Computed values

| Crystal | Case | Method | Remark | Energy of the transition state relative to the neutral passivated site alone and a hole at the valence edge of 4H-SiC [eV] |
|---|---|---|---|---|
| •C≡C3 dangling-bond defect centered on a top-layer Si site near the SiO2/4H-SiC{0001} interface (model 4) | 0.9 Å into the 4H-SiC from interface 1, the Si face, (0001), of 4H-SiC against SiO2, total charge +1, reaction: C-H → bare C + H in a nearby bond | HSE06 | one path at one site in one model; the bonds that change differ from those named; more than one step, with one saddle converged; this method missed its lab check | 2.12 |